Calculated properties

compound & symmetry & case & method & remark & result \\
\hline
SrCa$_2$Zn$_2$Si$_2$ & #166 & - & PBEsol & - & bulk modulus 40 GPa \\
MoN & P63/mmc & Ag substituting for Mo (site 2 of 2), 1 in 16 & r2SCAN & - & ΔE$_{sub}$ 4.19 eV \\
Ba$_5$Bi$_2$O$_2$ & #12 & (010) surface plane, d$_{slab}$ = 11.1 Å & HSE06 & - & theoretical energy band gap 0.41 eV \\
NpAs & #225 & (001) surface plane, d$_{slab}$ = 5.7 Å & PBEsol & - & net magnetic moment μ 1.97 μB per atom \\
Ta$_3$Pd & #65 & (100) surface plane, d$_{slab}$ = 6.9 Å & HSE12s & - & near-Fermi-level density of states (DOS, window half-width ≈ 0.2 eV) 0.862 states/eV per atom \\
SnZnO$_2$ & #2 & Va$_{\mathrm{Sn}}^{0}$ (4-fold site), 32-atom supercell, referenced to the pure elements & PBEsol & - & defect formation energy 2.05 eV \\
MoNi3 & P63/mmc & (10-10) surface, 13.0 Å film & HSE06 & doubtful: it includes the strain energy of another functional's geometry & E$_{surf}$ 2.43 J m-2 \\
Fe$_2$PtNi$_4$ & #8 & - & HSE06 & - & near-Fermi-level density of states (DOS, window half-width ≈ 0.2 eV) 0.254 states/eV per atom; electron spin polarization in an energy window around E$_F$ -20.14 %; highest spin moment of any atom 3.487 μ_B \\
Pd4Ag3Ga & I4/mmm & - & HSEsol & - & near-Fermi-level density of states (DOS, window half-width ≈ 0.2 eV) 0.210 states/eV per atom \\
Mg$_5$In$_2$Ga & #139 & (100) surface plane, d$_{slab}$ = 4.5 Å & optB88-vdW & - & near-Fermi-level density of states (DOS, window half-width ≈ 0.2 eV) 0.524 states/eV per atom \\
padmaite (PdBiSe) & - & Pd$_{\mathrm{Se}}^{0}$, 24-atom supercell, referenced to the pure elements & r²SCAN+SOC & doubtful: it includes the strain energy of another functional's geometry & defect formation energy 1.36 eV \\
Nb$_3$Si$_2$ & #127 & Ag$_{\mathrm{Si}}$, on 1 of 12 sublattice sites & PBEsol & - & ΔE$_{sub}$ 2.25 eV \\
MgC2 & P42/mnm & Ru substituting for Mg, 1 in 16 & BLYP & doubtful: it includes the strain energy of another functional's geometry & ΔE$_{sub}$ 2.78 eV \\
GaNaTe2 & I-42d, tetragonal & bismuth replacing tellurium (BiTe), substitution level 1/16 & r2SCAN & - & ΔE$_{sub}$ 1.79 eV \\
MoVPt2Se8 & P2 & - & PBEsol+DMFT & - & largest long-lived d-shell local moment in the paramagnetic state 1.032 μ_B; largest instantaneous d-shell magnetic moment 2.058 μ_B; mass enhancement m*/m 2.016 \\
BaPb$_4$Te$_2$S$_3$ & #44 & - & GLLB-SC & - & theoretical energy band gap 1.50 eV \\
2H beta-GaSe & - & C$_{\mathrm{Se}}$, on 1 of 16 sublattice sites & r²SCAN+D3(BJ)-ATM & - & ΔE$_{sub}$ 4.28 eV \\
CaMg$_8$ & #139 & Cd$_{\mathrm{Mg}}$ (next to 1 Ca and 11 Mg), on 1 of 24 sublattice sites & optB86b-vdW & - & near-Fermi-level density of states (DOS, window half-width ≈ 0.4 eV) 0.485 states/eV per atom \\
SrNiAl$_2$ & #160 & (11$\bar{2}$0) surface plane, d$_{slab}$ = 10.5 Å & vdW-DF3-opt1 & - & E$_{vac}$ − E$_F$ 3.57 eV \\
blue gold (AuIn$_2$) & - & Lu$_{\mathrm{In}}$, on 1 of 16 sublattice sites & PBEsol & - & near-Fermi-level density of states (DOS, window half-width ≈ 0.4 eV) 0.354 states/eV per atom \\
Sn$_4$SeTe$_3$ & #65 & - & HSE06 & - & theoretical energy separation between the highest filled and lowest empty states 0.000 eV \\
BSi$_2$P & #122 & (110) surface plane, d$_{slab}$ = 15.8 Å & vdW-DF3-opt2 & doubtful: it includes the strain energy of another functional's geometry & E$_{surf}$ 1.99 J m-2 \\
UO$_3$ & #19 & (100) surface plane, d$_{slab}$ = 13.0 Å & r2SCAN & - & E$_{surf}$ 0.75 J m-2 \\
NiCuAl$_2$ & #225 & (110) surface plane, d$_{slab}$ = 8.2 Å & HISS & doubtful: it includes the strain energy of another functional's geometry & E$_{surf}$ 1.51 J m-2 \\